Computed values

Crystal  Space group  Theory  Magnetic moment [μ_B/atom]
La8Rh7  P-3m1  r²SCAN  0.00
Mn3B4  Immm  r²SCAN  1.01